DFT (r2SCAN) run on Mg4TaNb3N8 (R-3m) finished: unscreened Drude ħω_p = 5.02 eV, unscreened plasma energy (minimum over polarisation directions) = 2.61 eV, first (lowest) plasmon energy = 1.94 eV, optical transparency window width ΔE above the plasmon = 0.23 eV, total solar absorptance of an opaque surface = 51 %, luminous transmittance of a 10 nm thick film = 79 %
DFT (r2SCAN) run on Sc2HfNi4Ge2Si2 (Immm) finished: unscreened Drude ħω_p = 2.79 eV, unscreened plasma energy (minimum over polarisation directions) = 2.36 eV, first (lowest) plasmon energy = 18.26 eV, total solar absorptance of an opaque surface = 48 %, luminous transmittance of a 10 nm thick film = 24 %, width of the hyperbolic region = 0.00 eV
DFT (r2SCAN) run on NpIr2B2C (I4/mmm) finished: unscreened Drude ħω_p = 4.38 eV, total solar absorptance of an opaque surface = 46 %, luminous transmittance of a 10 nm thick film = 25 %, mean imaginary dielectric constant ε₂ due to interband transitions at wavelengths of 800 to 2500 nm = 24
DFT (r2SCAN) run on In2SnSiP4 (Fmm2) finished: unscreened Drude ħω_p = 1.55 eV, unscreened plasma energy (minimum over polarisation directions) = 0.99 eV, first (lowest) plasmon energy = 15.31 eV, interband transition threshold = 0.87 eV, total solar absorptance of an opaque surface = 60 %, luminous transmittance of a 10 nm thick film = 41 %
DFT (r2SCAN) run on La2AgZn3Al4 (P-4m2) finished: unscreened Drude ħω_p = 4.51 eV, unscreened plasma energy (minimum over polarisation directions) = 4.07 eV, first (lowest) plasmon energy = 12.88 eV, plasmonic quality factor −ε_1/ε_2 at 633 nm = 0.08, total solar absorptance of an opaque surface = 40 %, luminous transmittance of a 10 nm thick film = 21 %
DFT (r2SCAN) run on Nb4CoNi (P4/mcc) finished: unscreened Drude ħω_p = 3.36 eV, first (lowest) plasmon energy = 10.00 eV, plasmonic quality factor −ε_1/ε_2 at 633 nm = 0.16, total solar absorptance of an opaque surface = 35 %, luminous transmittance of a 10 nm thick film = 16 %, width of the hyperbolic region = 0.00 eV
DFT (r2SCAN) run on CaPd6In5 (Cmmm) finished: unscreened Drude ħω_p = 6.02 eV, unscreened plasma energy (minimum over polarisation directions) = 5.69 eV, first (lowest) plasmon energy = 11.66 eV, plasmonic quality factor −ε_1/ε_2 at 633 nm = 0.39, total solar absorptance of an opaque surface = 33 %, luminous transmittance of a 10 nm thick film = 41 %
DFT (r2SCAN) run on Cu2SnSiAs4 (I-4) finished: unscreened Drude ħω_p = 3.74 eV, unscreened plasma energy (minimum over polarisation directions) = 3.67 eV, first (lowest) plasmon energy = 16.26 eV, total solar absorptance of an opaque surface = 55 %, luminous transmittance of a 10 nm thick film = 55 %, width of the hyperbolic region = 0.00 eV
DFT (r2SCAN) run on La2Cu4AsP3 (P-4m2) finished: unscreened Drude ħω_p = 4.36 eV, unscreened plasma energy (minimum over polarisation directions) = 1.12 eV, first (lowest) plasmon energy = 15.55 eV, total solar absorptance of an opaque surface = 48 %, luminous transmittance of a 10 nm thick film = 23 %, width of the hyperbolic region = 0.59 eV
DFT (r2SCAN) run on LaMgRh (Pnma) finished: unscreened Drude ħω_p = 3.38 eV, unscreened plasma energy (minimum over polarisation directions) = 2.91 eV, first (lowest) plasmon energy = 11.63 eV, total solar absorptance of an opaque surface = 42 %, luminous transmittance of a 10 nm thick film = 21 %, width of the hyperbolic region = 0.00 eV
DFT (r2SCAN) run on Mg2NiGa (P63/mmc) finished: unscreened Drude ħω_p = 5.34 eV, unscreened plasma energy (minimum over polarisation directions) = 2.54 eV, first (lowest) plasmon energy = 13.83 eV, plasmonic quality factor −ε_1/ε_2 at 633 nm = 0.17, total solar absorptance of an opaque surface = 38 %, luminous transmittance of a 10 nm thick film = 24 %
DFT (r2SCAN) run on Mg3ZrAu2 (Pmc21) finished: unscreened Drude ħω_p = 3.50 eV, unscreened plasma energy (minimum over polarisation directions) = 3.02 eV, first (lowest) plasmon energy = 12.09 eV, plasmonic quality factor −ε_1/ε_2 at 633 nm = 0.42, total solar absorptance of an opaque surface = 32 %, luminous transmittance of a 10 nm thick film = 22 %